With DFT-LDA, we obtain for a silicon atom occupying a gallium lattice site (10-fold site) in Al8Ga3La3 (#71) (1 in 9) a mean density of states in a window of roughly ±0.4 eV centred on EF of 0.356 states/eV per atom. With HSEsol, we obtain for a lithium atom occupying a niobium lattice site in A15 Nb3Te (1 in 24) a mean density of states in a window of roughly ±0.4 eV centred on EF of 0.417 states/eV per atom. With DFT (PBEsol), we obtain for a neutral platinum antisite on the aluminum site in AlCu3Pt (#160) (35-atom cell) a mean density of states in a window of roughly ±0.4 eV centred on EF of 0.366 states/eV per atom. With hybrid DFT (HSE06), we obtain for Hf3Ir3Co3AlIn2 (Imm2) a mean density of states in a window of roughly ±0.4 eV centred on EF of 0.252 states/eV per atom, a spin polarisation near the Fermi level of 73.32 %, a largest local spin magnetic moment μ_spin of 1.641 Bohr magnetons and a mixing energy relative to HfIrCoAl and HfIrCoIn in the F-43m structure of 1.133 meV/atom.